Computed values

molybdenum monocarbide (MoC) (P$\bar{6}$m2), Ta diffusing interstitially by r2SCAN meta-GGA → Bader charge on Ta at the saddle point 1.31 e, Ta magnetic moment at the saddle point 0 μ_B, defect relaxation volume in the saddle-point configuration 26.3 Å^3, closest Ta-C contact in the saddle-point configuration 1.90 Å, closest Ta-Mo contact in the saddle-point configuration 2.24 Å
amorphous Ta$_{2}$O$_{5}$ with a surface OH density of 4.7 nm⁻², surface Ta atom (bonded to 6 O, and to O of the adsorbate; 3.7 Å below the adsorbate-free surface's top heavy atom) beside the adsorbed product of the step O-Hf(C5H5)(NMe2)2* + H2O → O-Hf(C5H5)(NMe2)(OH)* + HNMe2 (earlier: HfCp(NMe2)3 binds at O-H and loses NMe2 as HNMe2), at a coverage of 0.79/nm² by r2SCAN on r2SCAN+rVV10 geometries (remark: one small patch, and a learned potential made the glass; the surface is metastable, as it has a lower form; the product may have lower forms) → ground-state q$_{Bader}$(Ta) 2.93 e, Bader charge on core-ionised Ta, counting the hole's positive charge 2.81 e
HfZrO4 (Pc), Ta on Hf's site next to a vacancy of O, polar orthorhombic phase, Hf and Zr in alternate (001) planes, charge -3, on the O site with 2 Zr at 2.04 to 2.16 Å and 1 Hf at 2.13 Å, atom: Ta with 5 O at 2.07 to 2.49 Å and 1 Zr at 2.79 Å, part of the defect by r2SCAN meta-GGA → Ta Bader charge q (ground state) 1.07 e
amorphous Al$_{2}$O$_{3}$ sandwiched between TaN(001) electrodes, Ta atom (bonded to 1 O at 1.90 Å and 5 N at 2.11 to 2.29 Å; in the electrode's outer plane) in a stack by r2SCAN meta-GGA (remark: one small model of the interface; the stack has a lower, rebuilt form) → q$_{Bader}$(Ta) in the ground state 2.49 e